Relaxed structures from a DFT study of Na on Al's site at the threading screw (c-type) dislocation in AlN (P63mc)

They can include metastable forms and reference structures, such as a clean host or a free molecule. Learned potentials proposed many of the starting structures, and made any amorphous part.

The defect in the dipole's cell (Al335N336Na, charge +1, net moment 1 μB), relaxed in r2SCAN:
672
Lattice="17.0646 -18.8737 2.4891 20.2065 18.8737 -2.4891 0 0 9.9566" pbc="T T T"
N 26.641 11.686 -1.414
N 17.361 11.698 -1.333
N 15.796 14.41 -1.338
N 20.449 11.701 -1.205
N 23.545 11.702 -1.234
N 18.885 14.419 -1.098
N 21.994 14.41 -1.05
Al 14.23 9.892 -1.024
Al 26.669 9.889 -0.868
Al 15.8 7.223 -0.823
Al 17.343 9.897 -0.768
Al 15.78 12.581 -0.842
N 20.426 17.117 -0.804
Al 25.1 7.218 -0.735
Al 20.446 9.896 -0.652
Al 23.553 9.9 -0.686
Al 25.114 12.584 -0.674
Al 17.346 4.504 -0.552
Al 18.895 7.197 -0.644
Al 21.999 7.2 -0.614
Al 18.889 12.596 -0.623
Al 22 12.592 -0.574
Al 20.446 4.502 -0.457
Al 23.551 4.511 -0.502
Al 17.319 15.297 -0.514
Al 20.44 15.285 -0.394
Al 18.901 1.809 -0.223
Al 21.998 1.811 -0.208
N 4.906 4.51 -0.11
N 31.098 1.74 -0.034
Al 23.536 -0.878 0.139
Al 1.786 0.885 0.086
Al 4.887 0.886 0.087
Al 35.933 0.872 0.132
N 7.975 4.617 0.095
Al 14.127 -0.925 0.202
Al 7.933 0.931 0.249
Al 32.735 0.901 0.226
N 9.33 2.075 0.171
N 32.792 4.467 0.209
Al 26.619 -0.945 0.338
N 9.597 7.209 0.402
Al 15.775 -3.582 0.497
Al 25.101 -3.583 0.538
Al 6.448 3.599 0.479
N 11.157 9.893 0.544
N 11.068 -4.501 0.602
N 11.157 4.502 0.588
N 29.786 -4.499 0.666
Al 11.061 1.499 0.672
N 29.703 4.471 0.691
Al 12.671 -3.529 0.826
Al 7.976 6.351 0.807
N 12.709 7.202 0.76
Al 26.627 -6.308 0.897
Al 28.153 -3.6 0.909
Al 31.29 3.464 0.891
Al 9.444 3.772 0.881
N 28.191 7.182 0.89
N 14.261 9.893 0.877
N 12.874 1.958 1.04
N 26.635 9.874 1.031
N 7.975 -4.484 1.057
N 14.283 4.551 1.098
N 15.818 7.207 1.078
N 17.362 9.899 1.132
N 15.816 12.596 1.055
Al 11.134 -6.283 1.181
N 9.558 -1.737 1.221
N 26.652 4.463 1.155
Al 11.116 6.302 1.167
N 25.088 7.183 1.162
N 20.449 9.897 1.249
N 23.542 9.896 1.214
N 25.09 12.596 1.228
Al 9.576 -8.987 1.324
Al 29.733 -6.291 1.267
N 4.894 -4.471 1.346
N 17.35 4.471 1.348
Al 29.785 6.274 1.283
N 18.903 7.182 1.257
N 21.997 7.184 1.288
Al 12.673 8.993 1.317
N 18.904 12.611 1.276
N 21.996 12.605 1.326
N 31.204 -1.706 1.384
N 28.229 1.72 1.375
N 20.448 4.472 1.445
N 23.552 4.473 1.4
N 17.351 15.326 1.382
Al 9.564 -3.617 1.512
N 6.42 -1.772 1.526
Al 28.224 8.983 1.472
Al 14.233 11.677 1.467
N 20.448 15.309 1.504
Al 8.016 -6.296 1.554
Al 31.258 -3.639 1.625
N 34.367 -1.726 1.603
N 15.775 1.745 1.583
N 25.1 1.76 1.599
Al 12.704 3.678 1.559
Al 14.236 6.341 1.576
Al 15.789 9.001 1.621
N 3.335 -1.765 1.665
N 18.89 1.766 1.678
N 22.003 1.768 1.696
Al 28.253 3.658 1.693
Al 26.667 6.306 1.658
Al 25.105 8.988 1.725
Al 17.343 11.682 1.745
Al 26.652 11.655 1.668
Al 15.795 14.354 1.747
Al 17.335 6.294 1.816
Al 18.893 8.988 1.801
Al 21.998 8.992 1.839
Al 23.552 11.688 1.844
Al 6.464 -3.606 1.915
Al 15.774 3.604 1.918
Al 20.443 6.293 1.92
Al 23.552 6.297 1.875
Al 20.445 11.689 1.872
N 17.318 -0.933 1.997
N 20.453 -0.924 1.994
N 23.593 -0.926 2.047
N 1.783 0.928 1.986
N 4.891 0.933 1.993
N 35.926 0.937 2.031
Al 25.109 3.604 1.989
Al 18.887 14.387 1.974
Al 21.998 14.382 2.026
Al 3.349 -3.595 2.074
N 14.105 -0.978 2.122
Al 29.526 0.61 2.139
N 7.938 0.943 2.113
N 32.726 1.057 2.147
Al 18.885 3.599 2.083
Al 21.996 3.601 2.105
Al 7.876 -0.884 2.222
N 26.748 -0.94 2.232
Al 10.668 -0.718 2.202
Al 14.14 0.944 2.189
N 18.854 -14.378 2.329
N 18.885 -3.611 2.266
N 22.01 -3.606 2.288
Al 4.884 -0.908 2.333
Al 32.847 -0.825 2.257
Al 17.321 0.908 2.342
Al 26.572 0.889 2.326
Al 20.445 17.07 2.279
N 15.722 -14.386 2.42
N 20.438 -6.291 2.444
N 15.76 -3.62 2.393
N 25.135 -3.603 2.441
N 30.182 -1.147 2.445
Al 1.785 -0.906 2.372
Al 35.942 -0.904 2.376
Al 20.438 0.909 2.381
Al 23.542 0.912 2.388
N 10.969 0.998 2.433
N 6.467 3.624 2.385
N 17.305 -11.693 2.513
N 20.421 -11.677 2.484
N 18.872 -8.989 2.521
N 17.322 -6.302 2.495
N 23.559 -6.288 2.544
N 23.522 -11.64 2.605
N 15.76 -9.009 2.633
N 21.984 -8.971 2.556
N 14.183 -11.694 2.692
N 25.106 -8.981 2.738
N 14.21 -6.342 2.693
N 12.642 -3.683 2.731
Al 15.751 -1.77 2.732
Al 18.885 -1.782 2.672
Al 22.011 -1.78 2.696
Al 3.344 1.784 2.672
N 9.549 3.698 2.74
N 8.022 6.329 2.707
N 26.671 -6.297 2.797
N 28.256 -3.635 2.828
Al 25.148 -1.781 2.83
Al 6.428 1.788 2.772
Al 34.393 1.794 2.791
N 31.258 3.655 2.807
Al 17.304 -15.298 2.871
Al 20.413 -15.293 2.852
N 12.639 -8.997 2.888
Al 20.443 -4.474 2.92
Al 14.194 -15.311 3.037
Al 18.871 -12.597 3.031
N 11.072 -11.69 3.001
Al 17.336 -4.48 2.971
Al 23.556 -4.472 3.01
Al 9.488 1.852 3.045
Al 4.902 4.488 2.965
Al 15.766 -12.603 3.132
Al 21.968 -12.583 3.079
Al 17.332 -9.901 3.144
Al 20.428 -9.884 3.108
Al 18.886 -7.183 3.073
Al 21.985 -7.17 3.102
N 11.085 -6.303 3.082
Al 28.413 -1.831 3.083
N 11.158 6.278 3.067
Al 23.518 -9.863 3.224
N 9.534 -8.993 3.222
Al 15.792 -7.209 3.195
N 29.785 -6.29 3.17
Al 14.247 -4.539 3.178
Al 7.973 4.524 3.226
N 29.736 6.298 3.186
N 12.71 8.971 3.218
Al 14.225 -9.9 3.325
Al 25.087 -7.181 3.279
Al 26.652 -4.486 3.267
Al 12.73 -1.959 3.316
Al 32.877 4.524 3.252
Al 12.66 -12.609 3.377
N 9.423 -3.725 3.381
Al 31.393 1.935 3.384
N 28.192 8.988 3.373
N 14.272 11.664 3.365
Al 26.633 -9.876 3.475
Al 12.681 -7.203 3.479
N 7.956 -6.33 3.454
N 31.348 -3.593 3.494
N 12.672 3.523 3.457
N 28.114 3.702 3.53
N 14.251 6.271 3.471
Al 9.563 7.192 3.472
N 15.812 8.973 3.52
Al 11.123 -9.899 3.626
Al 28.191 -7.191 3.587
N 26.617 6.319 3.554
N 25.082 8.994 3.625
Al 11.123 9.883 3.624
N 17.371 11.671 3.643
N 26.633 11.672 3.569
N 15.845 14.343 3.635
Al 11.102 -4.511 3.667
Al 11.073 4.495 3.685
N 17.352 6.267 3.715
N 18.908 8.974 3.701
N 21.997 8.985 3.74
N 23.546 11.701 3.745
Al 9.568 -7.207 3.839
Al 29.75 -4.526 3.772
N 6.425 -3.576 3.825
N 10.964 -1.377 3.798
N 29.614 1.162 3.819
N 15.791 3.561 3.809
Al 29.779 4.536 3.793
N 20.448 6.273 3.819
N 23.538 6.279 3.775
Al 12.662 7.187 3.849
N 20.455 11.693 3.772
N 25.083 3.578 3.891
N 18.907 14.4 3.874
N 22.002 14.408 3.928
N 3.335 -3.57 3.973
N 18.892 3.572 3.981
N 21.991 3.574 4.003
Al 28.22 7.209 3.963
Al 14.228 9.874 3.958
N 7.9 -0.868 4.069
N 32.901 -0.789 4.118
N 14.133 0.865 4.104
Al 26.661 9.882 4.114
Al 15.796 12.547 4.142
Al 7.965 -4.592 4.172
Al 9.285 -2.053 4.205
Al 31.359 -1.846 4.191
N 4.874 -0.875 4.233
N 17.319 0.875 4.234
N 26.562 0.881 4.178
Al 14.2 4.485 4.152
Al 15.777 7.186 4.155
Al 25.092 7.22 4.243
Al 17.342 9.876 4.211
N 20.446 17.108 4.18
N 1.788 -0.876 4.271
N 35.962 -0.871 4.272
N 20.439 0.881 4.279
N 23.536 0.883 4.285
Al 12.469 1.766 4.263
Al 27.993 2.006 4.284
Al 26.617 4.585 4.267
Al 18.886 7.187 4.333
Al 20.445 9.89 4.327
Al 23.55 9.901 4.292
Al 25.114 12.587 4.305
Al 4.897 -4.499 4.424
Al 17.317 4.491 4.424
Al 21.993 7.198 4.366
Al 18.895 12.58 4.353
Al 22.002 12.59 4.405
Al 20.435 4.498 4.521
Al 23.542 4.507 4.476
Al 17.342 15.259 4.46
N 15.817 -1.825 4.628
N 18.912 -1.809 4.571
N 22.037 -1.804 4.595
N 3.374 1.812 4.572
Al 15.714 1.801 4.603
Al 20.448 15.278 4.586
Al 6.427 -1.806 4.662
N 25.197 -1.804 4.721
Al 34.387 -1.793 4.69
N 6.512 1.81 4.674
Al 18.869 1.805 4.747
Al 25.073 1.823 4.734
N 34.449 1.837 4.682
N 17.301 -15.258 4.771
N 20.418 -15.259 4.753
N 20.46 -4.492 4.821
Al 3.341 -1.805 4.751
Al 21.983 1.81 4.777
N 14.184 -15.243 4.933
N 18.873 -12.576 4.932
N 17.343 -4.507 4.871
N 23.589 -4.488 4.913
N 9.694 1.857 4.902
N 4.933 4.501 4.869
N 15.756 -12.573 5.032
N 21.984 -12.566 4.98
N 17.329 -9.896 5.044
N 20.438 -9.879 5.01
N 18.892 -7.192 4.974
N 22.006 -7.179 5.004
N 23.547 -9.868 5.123
N 15.791 -7.23 5.094
N 14.273 -4.615 5.075
N 12.917 -2.074 5.149
N 28.511 -1.742 5.062
Al 17.359 -0.884 5.068
Al 20.462 -0.885 5.068
Al 23.588 -0.882 5.111
Al 1.818 0.888 5.064
Al 4.93 0.883 5.077
Al 36.002 0.889 5.102
N 8.054 4.516 5.117
Al 17.302 -17.088 5.175
N 14.207 -9.885 5.224
N 25.122 -7.189 5.178
N 26.712 -4.493 5.165
Al 14.314 -0.929 5.227
Al 26.775 -0.894 5.209
Al 8.124 0.925 5.178
N 31.561 2.065 5.203
N 32.89 4.604 5.152
N 12.641 -12.552 5.27
Al 18.9 -3.578 5.344
Al 32.983 0.906 5.307
Al 18.868 -14.393 5.406
N 26.668 -9.886 5.374
N 12.651 -7.206 5.381
Al 22.009 -3.576 5.365
N 9.61 7.194 5.37
Al 15.767 -14.389 5.501
N 11.09 -9.889 5.526
N 28.237 -7.203 5.486
Al 20.442 -6.274 5.522
Al 15.8 -3.597 5.459
Al 25.121 -3.576 5.53
Al 6.474 3.581 5.473
N 11.156 9.878 5.522
Al 17.33 -11.696 5.591
Al 20.425 -11.685 5.561
Al 18.885 -8.985 5.598
Al 21.98 -8.972 5.635
Al 17.345 -6.287 5.569
Al 23.547 -6.274 5.623
N 11.09 -4.501 5.567
Al 11.186 -1.499 5.65
N 11.179 4.499 5.579
Al 23.513 -11.666 5.691
Al 15.795 -9.006 5.712
N 9.538 -7.199 5.74
N 29.825 -4.529 5.657
Al 29.894 1.395 5.677
N 29.749 4.529 5.679
N 12.706 7.188 5.746
Al 14.229 -11.681 5.764
Al 25.084 -8.982 5.815
Al 14.272 -6.348 5.786
Al 9.578 3.528 5.803
Al 8.016 6.294 5.778
Al 26.647 -6.289 5.866
Al 12.803 -3.77 5.86
Al 28.225 -3.601 5.882
N 28.189 7.212 5.864
N 14.261 9.881 5.857
Al 12.68 -8.994 5.965
N 9.373 -1.957 6.018
N 31.458 -1.884 6.04
Al 31.438 3.748 5.951
N 14.271 4.483 6.035
N 26.642 9.903 6.014
N 15.828 12.562 6.041
Al 11.128 -11.675 6.084
Al 11.131 -6.299 6.146
N 7.963 -4.548 6.077
N 28.132 1.945 6.116
N 15.812 7.187 6.051
N 25.079 7.214 6.142
N 17.364 9.883 6.11
N 12.688 1.736 6.201
N 26.618 4.552 6.161
Al 11.114 6.282 6.157
N 18.903 7.181 6.235
N 20.451 9.896 6.228
N 23.541 9.909 6.192
N 25.099 12.611 6.204
Al 9.575 -8.988 6.299
Al 29.745 -6.312 6.26
N 4.895 -4.466 6.324
N 17.349 4.475 6.326
Al 29.785 6.32 6.267
N 21.996 7.188 6.267
Al 12.674 8.982 6.297
N 18.909 12.602 6.255
N 22 12.609 6.305
Al 29.865 -1.119 6.444
N 20.451 4.475 6.423
N 23.55 4.478 6.377
Al 14.233 11.667 6.445
N 17.361 15.295 6.361
Al 9.542 -3.676 6.538
N 15.823 1.773 6.507
Al 12.682 3.617 6.49
Al 14.23 6.297 6.53
Al 28.228 9.007 6.452
N 20.451 15.306 6.485
Al 8.01 -6.336 6.556
Al 31.332 -3.656 6.559
N 34.4 -1.772 6.592
N 6.47 -1.744 6.559
N 18.905 1.771 6.649
N 25.141 1.766 6.627
Al 28.208 3.69 6.59
Al 26.658 6.353 6.645
Al 15.786 8.987 6.595
Al 26.673 11.694 6.646
N 3.354 -1.762 6.653
N 22.012 1.773 6.677
Al 25.106 9.013 6.705
Al 17.35 11.668 6.724
Al 15.808 14.324 6.72
Al 17.336 6.294 6.794
Al 23.554 6.304 6.85
Al 18.896 8.985 6.78
Al 22.001 8.996 6.817
Al 23.56 11.699 6.822
Al 6.47 -3.6 6.895
Al 15.78 3.608 6.895
Al 20.445 6.295 6.897
Al 20.45 11.689 6.85
N 17.358 -0.931 6.975
N 20.465 -0.923 6.97
N 23.584 -0.924 7.007
N 1.815 0.927 6.965
N 4.937 0.934 6.972
N 35.99 0.929 7.001
Al 25.116 3.619 6.967
Al 18.893 14.379 6.955
Al 22.006 14.387 7.005
N 17.328 -17.056 7.072
Al 3.355 -3.594 7.057
N 26.759 -0.956 7.124
N 14.309 -0.943 7.093
N 8.146 0.979 7.099
Al 18.89 3.602 7.056
Al 22 3.604 7.083
N 18.896 -3.611 7.246
Al 8.104 -0.942 7.166
N 30.109 0.544 7.241
Al 11.576 0.718 7.181
Al 14.367 0.884 7.202
N 32.968 0.87 7.17
Al 26.774 0.952 7.221
Al 20.433 17.074 7.248
N 18.875 -14.374 7.308
N 22.01 -3.607 7.266
Al 32.816 -0.975 7.258
Al 4.921 -0.905 7.317
Al 35.95 -0.911 7.343
Al 17.358 0.91 7.315
Al 23.568 0.914 7.349
N 15.761 -14.363 7.401
N 20.442 -6.295 7.423
N 15.782 -3.622 7.365
N 25.125 -3.607 7.428
N 11.278 -1 7.411
Al 1.8 -0.906 7.353
Al 20.452 0.911 7.356
N 6.489 3.621 7.369
N 17.32 -11.684 7.492
N 20.434 -11.681 7.463
N 18.88 -8.99 7.499
N 21.991 -8.982 7.535
N 17.331 -6.303 7.471
N 23.557 -6.294 7.523
N 23.545 -11.674 7.588
N 15.772 -8.995 7.613
Al 3.371 1.784 7.647
N 14.213 -11.651 7.666
N 25.104 -9.001 7.713
N 14.226 -6.326 7.686
N 12.698 -3.697 7.72
Al 18.905 -1.782 7.654
Al 22.012 -1.778 7.671
Al 6.5 1.771 7.708
N 9.607 3.682 7.708
N 8.035 6.339 7.67
Al 20.432 -15.293 7.831
N 26.653 -6.343 7.76
N 28.189 -3.742 7.756
Al 15.82 -1.786 7.753
Al 25.125 -1.756 7.765
Al 34.456 1.761 7.79
N 31.295 3.577 7.807
Al 17.329 -15.291 7.852
N 12.646 -8.981 7.866
Al 17.347 -4.485 7.946
Al 20.446 -4.478 7.899
Al 4.914 4.481 7.947
Al 14.232 -15.276 8.004
Al 18.881 -12.595 8.01
N 11.088 -11.659 7.987
N 11.09 -6.276 8.048
Al 23.546 -4.476 7.991
Al 12.759 -1.851 8.025
Al 31.356 1.677 8.001
Al 15.781 -12.586 8.109
Al 21.98 -12.594 8.061
Al 17.338 -9.895 8.125
Al 20.433 -9.888 8.088
Al 18.891 -7.185 8.052
Al 21.986 -7.179 8.081
N 11.162 6.301 8.059
Al 23.526 -9.887 8.201
N 9.539 -8.967 8.201
Al 15.802 -7.201 8.183
N 29.779 -6.317 8.155
Al 14.275 -4.522 8.206
N 29.819 -1.604 8.172
Al 8.001 4.538 8.155
N 29.738 6.263 8.166
N 12.713 8.988 8.196
Al 14.238 -9.875 8.307
Al 25.075 -7.207 8.257
Al 26.607 -4.556 8.252
Al 28.037 -1.994 8.28
Al 9.518 1.959 8.295
Al 32.884 4.462 8.274
N 14.264 11.684 8.344
Al 12.703 -12.537 8.369
N 9.573 -3.523 8.436
N 12.824 3.723 8.36
N 14.291 6.329 8.431
N 28.197 8.982 8.352
Al 26.633 -9.894 8.452
Al 12.684 -7.188 8.452
N 7.995 -6.269 8.451
N 31.385 -3.678 8.468
N 28.153 3.601 8.503
N 26.633 6.315 8.542
Al 9.566 7.198 8.456
N 15.82 8.999 8.495
Al 11.127 -9.874 8.608
Al 28.182 -7.207 8.568
Al 11.145 4.511 8.645
N 25.088 8.996 8.604
Al 11.122 9.886 8.601
Al 11.174 -4.492 8.665
Al 29.733 -4.536 8.72
N 17.363 6.28 8.696
N 18.908 8.985 8.681
N 21.998 8.989 8.718
Al 9.585 -7.182 8.831
N 6.453 -3.559 8.786
N 11.282 1.374 8.777
N 15.822 3.576 8.805
Al 29.811 4.476 8.754
N 20.454 6.278 8.798
N 23.545 6.281 8.75
Al 12.679 7.205 8.815
N 25.094 3.584 8.867
Al 28.235 7.2 8.949
N 3.348 -3.567 8.955
N 14.347 0.867 9.049
N 18.91 3.574 8.956
N 22.002 3.577 8.983
Al 8.043 -4.482 9.131
N 8.109 -0.864 9.082
N 26.684 0.897 9.146
Al 9.77 -1.765 9.241
N 32.752 -0.966 9.183
N 4.921 -0.874 9.21
N 35.928 -0.88 9.242
N 17.372 0.877 9.215
N 23.548 0.877 9.247
Al 12.961 2.053 9.184
Al 14.28 4.593 9.151
Al 26.639 4.573 9.22
Al 31.219 -1.99 9.329
N 1.789 -0.878 9.252
N 20.456 0.88 9.256
Al 4.923 -4.485 9.4
Na 29.501 0.019 9.53
N 3.337 1.811 9.546
Al 27.953 2.1 9.533
Al 6.525 -1.797 9.579
N 18.881 -1.808 9.556
N 22.001 -1.805 9.574
N 6.431 1.827 9.604
Al 15.817 1.807 9.643
Al 25.09 1.813 9.648
N 20.431 -15.259 9.731
Al 3.363 -1.8 9.72
N 15.74 -1.81 9.655
N 25.094 -1.797 9.675
Al 34.359 -1.817 9.655
N 34.338 1.787 9.693
N 17.314 -15.262 9.754
N 17.317 -4.5 9.85
N 20.444 -4.493 9.801
N 14.194 -15.273 9.907
N 18.874 -12.575 9.911
N 23.566 -4.496 9.892
N 12.559 -1.859 9.883
N 15.755 -12.578 10.01
N 21.988 -12.572 9.961
N 17.32 -9.89 10.025
N 20.434 -9.88 9.989
N 18.88 -7.189 9.954
N 21.997 -7.182 9.982
Al 20.437 -0.884 10.049
N 23.543 -9.872 10.1
N 15.765 -7.204 10.081
N 26.661 -4.56 10.149
N 14.194 -4.519 10.097
N 28.056 -1.944 10.085
Al 17.321 -0.882 10.058
Al 17.329 -17.093 10.157
N 14.2 -9.891 10.208
N 25.106 -7.207 10.158
N 12.643 -12.593 10.27
Al 18.883 -3.579 10.323
Al 21.993 -3.577 10.344
Al 18.875 -14.393 10.385
N 26.666 -9.885 10.353
N 12.636 -7.201 10.351
Al 15.767 -14.398 10.473
Al 20.426 -11.687 10.54
N 11.088 -9.898 10.507
N 28.226 -7.204 10.468
Al 20.434 -6.275 10.501
Al 17.326 -11.695 10.569
Al 18.88 -8.984 10.577
Al 21.977 -8.973 10.612
Al 17.332 -6.281 10.552
Al 23.538 -6.278 10.6
Al 23.518 -11.669 10.662
Al 15.782 -8.994 10.693
N 9.541 -7.193 10.728
Al 14.226 -11.693 10.751
Al 25.078 -8.988 10.794
Al 14.23 -6.297 10.758
Al 12.676 -8.99 10.945
Al 11.126 -11.692 11.062
N 17.278 -17.07 12.06
